Simulation summary

copper gallium aluminum oxide (Cu₂GaAlO₄) in P3̄m1, #164, (0001) biaxial strain, ε = -2% / MACE-MPA-0+D3(BJ) (machine-learned potential) / strain energy 8.366 meV atom⁻¹ / average in-plane stress (tensile positive) -6.670 GPa
lithium indium antimonide (Li₂InSb) in P4/mmm, #123, (001) biaxial strain, ε = +1.6% / DFT (PBEsol) (remark: doubtful: the k-mesh, or the interpolation on it, may be too coarse) / strain energy 2.212 meV atom⁻¹ / average in-plane stress (tensile positive) 1.299 GPa
intermetallic PtNi₂Al₃ in Fmm2, #42, +1.2% uniaxial deformation along [100] / CHGNet 0.3.0 (machine-learned potential) / strain energy 0.735 meV atom⁻¹ / uniaxial stress (+ tensile, − compressive) 1.410 GPa
Pt3TeSSe4, sheet, +0.8% uniaxial strain along a shortest lattice vector / DFT (PBE) / strain energy 0.439 meV atom⁻¹ / σ2D (uniaxial, tensile positive) 0.520 N/m